{"formula": "Mo3WOs2Te8", "sg": "P1", "xc": "PBEsol+U", "remark": "doubtful: it includes the strain energy of another functional's geometry", "formation energy referenced to the P-1 phases of Mo2OsTe4 and W2OsTe4 [meV/atom]": -4.719}
{"formula": "MoWOsTe4", "sg": "P-1", "xc": "mBEEF", "remark": "doubtful: it includes the strain energy of another functional's geometry", "formation energy referenced to the P-1 phases of Mo2OsTe4 and W2OsTe4 [meV/atom]": -3.879}